First-principles data

Crystal  System  Functional  Surface energy [J/m2]
orthorhombic antiperovskite Ba₃GeO (001) surface  thickness t = 7.4 Å  DFT (PBEsol)  0.39